We ran DFT-PBEsol on a single Cu adatom on 1L-MoS2 (unreacted adsorbed state) (remark: the same calculation in r2SCAN+rVV10 missed its lab check) and found that its energy gain on adsorption of an isolated atom, E(slab) + E(free atom) − E(adatom/slab) is 1.80 eV. We ran HSE06 (partly with r²SCAN force constants) + T-matrix and Boltzmann transport on S on C's site in 4H-SiC (P63mc) (4H polytype, hexagonal (h) C site, charge +2, no free-carrier scattering, 1e20 defects/cm³) (remark: the same calculation in r2SCAN missed its lab check on dopants that give free carriers; the defect's scattering is probably a little low) and found that its average defect scattering rate of 2 THz phonons from the force-constant difference alone is 0.034 ns⁻¹, its average defect scattering rate of 3 THz phonons from the force-constant difference alone is 0.19 ns⁻¹, its average defect scattering rate of 4 THz phonons from the force-constant difference alone is 0.68 ns⁻¹, its average defect scattering rate of 6 THz phonons from the force-constant difference alone is 5.7 ns⁻¹, its average defect scattering rate of 8 THz phonons from the force-constant difference alone is 67 ns⁻¹ and its average defect scattering rate of 12 THz phonons from the force-constant difference alone is 51 ns⁻¹.